First-principles data

With HSE06-D3(BJ)//r²SCAN+rVV10, we obtain for the etch step (*Ge)2GeBr2 + Br(g) → (*Ge)GeBr3 + *Ge• (Br• breaking the Ge-Ge back bond; once the site has reacted with 1 Br2) on (2×1) Ge(100) with Br on every dimer atom, one each (1.28 nm² slab cell) (remark: not checked against measurements; includes the strain of a crowded layer; one ligand starts as a bridge to another atom; without the halogen atom's spin-orbit coupling) an adsorption energy before reaction (negative if bound) of -0.45 eV.
With r²SCAN on HSE06 geometries, we obtain for Ti_{C} in cubic diamond (carbon) (charge +1, spin 1/2, about C1 symmetry, nucleus: C with 4 C at 1.52 to 1.55 Å, 3.91 Å from the atom with the most spin) a net spin on the atom (in its Voronoi cell) of 0.014 electrons.